Simulation summary

Task: estimate the HSE06 result for H_{i}–H_{i} in hexagonal lanthana (charge -1, spin 1/2, about C2 symmetry, nucleus: La with 7 O at 2.35 to 2.74 Å, 4.8 Å from the atom with the most spin, mean of 2 alike) (remark: this charge is never the stable one; the isotropic part lacks core polarization).
Answer: smallest-magnitude principal value of the ¹³⁹La hyperfine tensor 18.2 MHz, middle eigenvalue of the ¹³⁹La hyperfine interaction tensor (ordered by absolute value) 18.2 MHz and largest-magnitude principal value of the ¹³⁹La hyperfine tensor 28.6 MHz